{"formula": "transition state of the first step in aqueous-phase Mo-O cleavage of the MoO₃ model compound MoO₂(OH)-OMoO₂OH by F⁻", "case": "6 further explicit waters, etchant at 1 mol/L, a path on which the metal first binds the new group; at this point: Mo-F forms and H transfer", "xc": "ωB97M-V/SMD//B3LYP-D4", "Wiberg bond order (WBO) of the molybdenum–oxygen bond to the leaving group": 0.78, "q_IAO(central Mo) [e]": 1.94, "IAO-derived partial atomic charge on the O being displaced [e]": -0.83, "Wiberg index for the partially formed Mo-F bond": 0.14}
{"formula": "the third intermediate in the aqueous cleavage of the Mo-O bond of MoO2(OH)-OMoO2OH (a cluster model of MoO3) by HF2⁻", "case": "4 further explicit waters, etchant at 1 mol/L, a path on which the metal first binds the new group; at this point: with the bond whole and a new group other than water on the metal", "xc": "ωB97M-V/SMD//B3LYP-D4", "Wiberg bond order (WBO) of the molybdenum–oxygen bond to the leaving group": 0.21, "q_IAO(central Mo) [e]": 1.96, "IAO-derived partial atomic charge on the O being displaced [e]": -0.84}
{"formula": "third intermediate in the aqueous cleavage of the Mo-O bond of MoO2(OH)-OMoO2OH (a cluster model of MoO3) by acetic acid", "case": "3 further explicit waters, etchant at 1 mol/L, a path on which the metal first binds the new group; at this point: with the bond whole and a new group other than water on the metal", "xc": "ωB97M-V/SMD//B3LYP-D4", "Wiberg bond order (WBO) of the molybdenum–oxygen bond to the leaving group": 0.27}
{"formula": "hydrolysis TS of the Mo-O bond in the MoO₃ cluster model MoO₂(OH)-OMoO₂OH, solvated in water", "case": "1 further explicit water, in pure water, hydrolysis; at this point: Mo-O breaks and 2 H transfers", "xc": "ωB97M-V/SMD//B3LYP-D4", "Wiberg bond order (WBO) of the molybdenum–oxygen bond to the leaving group": 0.13, "q_IAO(central Mo) [e]": 1.94, "IAO-derived partial atomic charge on the O being displaced [e]": -0.74}